| formula | symmetry | system | functional | remark | formation energy E_f [eV] |
|---|---|---|---|---|---|
| CdMg3CsAs3 | Pmm2, #25 | neutral antisite As on the Mg sublattice (site 1 of 3), 32-atom cell, from the pure elements | SCAN | doubtful: it includes the strain energy of another functional's geometry | 2.43 |
| GaInAsSb | P1, #1 | neutral antisite As on the Ga sublattice (next to 3 As and 1 Sb), 32-atom cell, from the pure elements | GAM | doubtful: it includes the strain energy of another functional's geometry | 1.55 |